Compound & Space group & System & Method & Remark & Result \\
\hline
monoclinic ZrO2 & - & N_O center, O site with 3 Zr ligands, mean bond length 2.09 Å, net spin moment 0 μB when the charge is +3 and 1 μB when it is +2, metastable geometry at charge +3 & DD-r2SCAN & one charge is never the lowest (negative U); a lower electronic state was found; the host also self-traps holes; such barriers missed their lab check, and real ones can be far lower & hole capture barrier E_b (classical, CCD, initial charge state q = +2) 0.04 eV; Marcus-theory energy barrier to hole capture, initial charge +2 0.05 eV \\
β-Si3N4 & - & V_N–Ti_Si, N site with 3 Si ligands, mean bond length 1.73 Å, net spin moment 0 μB when the charge is +3 and 1 μB when it is +2, metastable geometry at charge +3 & hybrid DFT (HSE06) & one charge is never the lowest (negative U); such barriers missed their lab check, and real ones can be far lower & hole capture barrier E_b (classical, CCD, initial charge state q = +2) 0.21 eV; Marcus-theory energy barrier to hole capture, initial charge +2 0.15 eV \\
monoclinic HfO2 & P2_1/c & W_Hf–Si_Hf, M_tot = 2 μ_B at q = -2, M_tot = 1 μ_B at q = -3, metastable state at q = -2 & DD-r2SCAN & the pair isn't bound at some charges; such barriers missed their lab check, and real ones can be far lower & classical electron capture barrier at charge -2 from the configuration coordinate diagram 0.01 eV; electron capture barrier from Marcus theory (initial charge state -2) 0.01 eV \\
4H-SiC & - & vanadium incorporated on the Si sublattice next to Sc incorporated on the Si sublattice, kk configuration on Si sites, total magnetic moment 1 μ_B for q = +1 and 0 μ_B for q = 0, metastable configuration for q = 0 & hybrid DFT (HSE06) & the carrier changes its orbital on the way; such barriers missed their lab check, and real ones can be far lower & hole capture barrier E_b (classical, CCD, initial charge state q = 0) 0.06 eV; Marcus-theory energy barrier to hole capture, initial charge 0 0.06 eV \\
α-Al2O3 & R-3c & V_O–N_O, M_tot = 1 μ_B at q = +2, M_tot = 0 μ_B at q = +1, metastable state at q = +1 & DD-r2SCAN & such barriers missed their lab check, and real ones can be far lower & hole capture barrier E_b (classical, CCD, initial charge state q = +1) 0.41 eV; Marcus-theory energy barrier to hole capture, initial charge +1 0.35 eV \\
rutile TiO2 & P4_2/mnm & Fe_Ti center, overall spin moment 5 μB when the defect charge is -1, 4 μB when it is -2 & DD-r2SCAN & depends on the cell's size; from an extrapolated curve; such barriers missed their lab check, and real ones can be far lower & classical electron capture barrier at charge -1 from the configuration coordinate diagram 0.00 eV; electron capture barrier from Marcus theory (initial charge state -1) 0.00 eV \\